First-principles data

| Formula | Symmetry | Functional | Remark | Energy of mixing from ScAsO3 and ScSbO3 in the R3m structure [meV/atom] |
|---|---|---|---|---|
| Sc2SbAsO6 | No. 6 | HSE12s | doubtful: it includes the strain energy of another functional's geometry | 3.347 |
| Sc4Sb3AsO12 | R3m | HSE12s | doubtful: it includes the strain energy of another functional's geometry | 2.355 |